DFT results

r2SCAN+rVV10 predicts that the band of the C-H stretch of CH bonded to two C and Hf (10 modes per cell) at the reacting site after the step O-H* + HfCp2Cl2 → O-Hf(C5H5)2Cl* + HCl on hydroxylated (-111)-oriented monoclinic HfO2 surface with 2.3 × 10¹⁴ terminal and 2.3 × 10¹⁴ bridging OH per cm² (simulation cell of 1.3 nm²) (remark: the product may have lower forms) has an average bond length for the stretching mode of 1.082 Å and a longitudinal interatomic force constant (Cartesian IFC) of the bond of 33.5 eV/Å². HSE06 gives a near-interface Ga dangling bond (three N neighbours) with an extra S, Si3N4 on polar-face GaN (depth 0.6 Å in the GaN, Ga-polar (0001) face against Si3N4, interface 1) (remark: one site in one model; a metastable level; a lower structure may be missing; the passivant also bonds to other atoms; this method missed its lab check) a 0/-1 CTL relative to the GaN VBM of 1.55 eV.